Simulation summary

VZrBa2O6 (space group I4/mmm) was studied in r2SCAN+U, where its m* of holes parallel to the (001) plane equals 3.8 m₀ and its m*_h,∥c equals 22 m₀.
ordered CuIn0.5Ga0.5S2 (space group I-4) was studied in r2SCAN meta-GGA, where its m* of holes parallel to the (001) plane equals 1.1 m₀ and its m*_h,∥c equals 0.98 m₀.
Within r2SCAN+rVV10, Y2PrNa3Te6 (space group C2/m) is found to have a m*_h,a of 0.42 m₀, a m_h* along b of 0.42 m₀ and a m_h* (⊥ ab plane) of 2.1 m₀.
Within r2SCAN+U+rVV10, VAlInCl6 (space group P-31c) is found to have a m* of holes parallel to the (001) plane of 30 m₀ and a m*_h,∥c of 8.7 m₀.
Within r2SCAN meta-GGA, Zn4O3S (space group I-42m) is found to have a m* of holes parallel to the (001) plane of 1.5 m₀ and a m*_h,∥c of 1.8 m₀.
lithium hexahydroxoplatinate(IV) (space group P21/c) was studied in r2SCAN meta-GGA, where its valence-band hole effective mass at an angle of 2° to a equals 10 m₀, its m_h* along b equals 16 m₀ and its hole eff. mass (2° from ab-plane normal) equals 33 m₀.
PaAgCaS4 (space group Imma) was studied in r2SCAN+rVV10, where its m_h* along b equals 2.5 m₀, its m*_h,a equals 3.2 m₀ and its m*_h,∥c equals 3.6 m₀.
Within r2SCAN+rVV10, C22H16CoN14S2 (space group P-1) is found to have an effective hole mass 9° away from the [101] direction of 13 m₀.
C20H16N2O2 (space group P-1) was studied in r2SCAN+rVV10, where its valence-band hole effective mass at an angle of 28° to a equals 0.95 m₀ and its effective hole mass 12° away from the [11−1] direction equals 5.8 m₀.
Sc2ZnF8 (space group C2/m) was studied in r2SCAN meta-GGA, where its effective hole mass 25° away from the [101] direction equals 3.3 m₀, its m_h* along b equals 8.9 m₀ and its effective hole mass 6° away from the [10−1] direction equals 9.8 m₀.
Within r2SCAN meta-GGA, In2Ra3O5Br2 (space group I4/mmm) is found to have a m* of holes parallel to the (001) plane of 0.63 m₀.
Ag3PdBr7 (space group Cm) was studied in r2SCAN+rVV10, where its hole effective mass m_h* at 17° from [001] equals 1.9 m₀, its hole effective mass at 17° from the a* axis equals 2.1 m₀ and its m_h* along b equals 4.5 m₀.
Within r2SCAN meta-GGA, HgAg2GeF8 (space group P2/m) is found to have a m_h* along b of 8.6 m₀ and an effective mass of holes in the [101] direction of 10 m₀.
Within r2SCAN+U, UCaNa2Cl8 (space group P2/m) is found to have a hole effective mass m_h* at 2° from [001] of 17 m₀ and a hole effective mass at 2° from the a* axis of 48 m₀.
Within r2SCAN meta-GGA, Sc2Ba3O5S (space group P4/mmm) is found to have a m* of holes parallel to the (001) plane of 1.0 m₀.
AlCuAc2O6 (space group P4/mmm) was studied in r2SCAN meta-GGA, where its m* of holes parallel to the (001) plane equals 0.31 m₀.
KHSi2O5 (space group Pnma) was studied in r2SCAN meta-GGA, where its m*_h,a equals 11 m₀, its m_h* along b equals 19 m₀ and its m*_h,∥c equals 27 m₀.
Within r2SCAN meta-GGA, GaFeNd3S7 (space group P63) is found to have a m* of holes parallel to the (001) plane of 26 m₀ and a m*_h,∥c of 1.7 m₀.
InPbTlCl6 (space group P312) was studied in r2SCAN+rVV10, where its m* of holes parallel to the (001) plane equals 2.4 m₀ and its m*_h,∥c equals 3.7 m₀.
ScAgKCl6 (space group C2) was studied in r2SCAN+rVV10, where its m_h* along b equals 2.3 m₀ and its m*_h,a equals 14 m₀.
Within r2SCAN+rVV10, C15H11BrF3NO2S (space group P21) is found to have a m_h* along b of 49 m₀.
Within r2SCAN+rVV10, CeBaK2Br8 (space group Pmmm) is found to have a m*_h,a of 0.76 m₀, a m*_h,∥c of 1.0 m₀ and a m_h* along b of 3.7 m₀.
ordered Cs0.5Na0.5BF4 (space group R-3) was studied in r2SCAN meta-GGA, where its m* of holes parallel to the (001) plane equals 17 m₀.
MoUO5 (space group Pcca) was studied in r2SCAN+U, where its m*_h,a equals 0.74 m₀ and its m*_h,∥c equals 2.1 m₀.
RhLi3H4 (space group Cmcm) was studied in r2SCAN meta-GGA, where its m*_h,a equals 0.15 m₀, its m*_h,∥c equals 10 m₀ and its m_h* along b equals 22 m₀.
PaNI (space group R-3m) was studied in r2SCAN+rVV10, where its m* of holes parallel to the (001) plane equals 6.8 m₀.
Within r2SCAN+rVV10, C8H9FN6O (space group P-1) is found to have an effective hole mass 11° away from the [101] direction of 1.8 m₀, an effective hole mass 22° away from the [1−1−1] direction of 2.8 m₀ and a hole effective mass m_h* at 14° from the b* axis of 4.4 m₀.
PdGd2RaO5 (space group P4/mbm) was studied in r2SCAN meta-GGA, where its m* of holes parallel to the (001) plane equals 3.9 m₀ and its m*_h,∥c equals 2.9 m₀.
C4H4N8 (space group P21/c) was studied in r2SCAN+rVV10, where its valence-band hole effective mass at an angle of 2° to a equals 4.5 m₀, its m_h* along b equals 7.2 m₀ and its hole eff. mass (2° from ab-plane normal) equals 9.9 m₀.
C4H6O2S2 (space group P-1) was studied in r2SCAN+rVV10, where its effective hole mass 11° away from the [110] direction equals 4.1 m₀, its effective hole mass 7° away from the [1−10] direction equals 11 m₀ and its hole eff. mass (7° from ab-plane normal) equals 31 m₀.
Within r2SCAN+rVV10, SnTmCsCl6 (space group P312) is found to have a m* of holes parallel to the (001) plane of 8.2 m₀ and a m*_h,∥c of 37 m₀.
C6H8N4O2 (space group P21/c) was studied in r2SCAN+rVV10, where its hole effective mass at 3° from the a* axis equals 1.3 m₀, its m_h* along b equals 3.5 m₀ and its hole effective mass m_h* at 3° from [001] equals 4.2 m₀.